DFT results

crystal	symmetry	method	elastic tensor component C44 [GPa]	highest Gamma-point phonon wavenumber of the calculated cell [cm⁻¹]	enthalpy of mixing ΔH_mix from the I4/m end members RhPt4 and IrPt4 [meV/atom]	ν_VRH	longitudinal wave speed cL in a polycrystal [km s⁻¹]	transverse elastic wave velocity in the polycrystal [km s⁻¹]
Ir2RhPt12	I4/m	PET-OMat-S (machine-learned potential)	85.25	179.8	-1.226	0.376	4.039	1.798